Computed values

compound & system & functional & remark & initial-state O 1s core-level binding energy shift relative to the O average in the defect-free film [eV] & O 1s binding energy shift without final-state effects, relative to the same atom in the absence of the defect [eV] \\
\hline
amorphous InGaZnO$_4$ with a low mass density of 5.24 g cm⁻³ & O atom (bonded to 2 In and 1 Ga; 3.54 Å from the defect) at interstitial H (charge +1; as a hydroxyl; nearest metals Zn at 2.5 Å, In at 2.7 Å, Ga at 3.2 Å, Ga at 3.4 Å and Zn at 3.5 Å) & r²SCAN & not checked against measurements; a learned potential made the glass; without the cell's charged background, about 0.2 eV higher per unit of positive charge; with the core hole its sign may differ & 0.20 & 0.32 \\